{"compound": "neutral Ne atom interacting with a neutral Ti atom in vacuum", "system": "lowest-lying state found, central collision (b = 0), energy in the centre-of-mass frame", "method": "scalar-relativistic LDA", "remark": "not checked against measurements", "distance of closest approach at 1000 eV [Å]": 0.3963, "distance of closest approach at 3000 eV [Å]": 0.2437}
{"compound": "an isolated pair of neutral In and Cs atoms", "system": "lowest electronic state found, head-on collision, by centre-of-mass energy", "method": "scalar-relativistic r²SCAN", "remark": "not checked against measurements", "distance of closest approach at 1000 eV [Å]": 0.739, "distance of closest approach at 3000 eV [Å]": 0.532}